DFT results

compound; method; remark; result
gas-phase reaction SiH2(NEt2)2 → SiH2(NHEt)(NEt2) + C2H4; ωB97M(2)//PBE0-D3(BJ); not checked against measurements; ΔH‡_298K for a single step 285.8 kJ mol⁻¹
gas-phase reaction between MoOF4 and SiH4 yielding the addition product MoH(SiH3O)F4; PW6B95-D3(BJ)//ωB97X-D3(BJ); not checked against measurements; enthalpy of activation at 298 K (singlet pathway, from separated reactants) 129.9 kJ mol⁻¹
the gas-phase abstraction AlH(CH3)2 + H → Al(CH3)2 + H2; PBE0-D3(BJ)//ωB97X-D3(BJ); the same calculation in ωB97M-V missed its lab check on activation energies; ΔH‡(298 K) relative to separated reactants on the doublet surface -52.8 kJ mol⁻¹
the gas-phase reaction Ga(NEt2)3 + H2S → Ga(NEt2)2(SH) + HNEt2; PBE0-D3(BJ); "not checked against measurements; the reactants first form a complex; the barrier from the reactants' complex may be much higher"; "Δ‡H (one step, 298 K, from separated reactants) -15.6 kJ mol⁻¹; single-step activation entropy from isolated reactants at T = 298 K, p = 1 bar -166 J/(mol K)"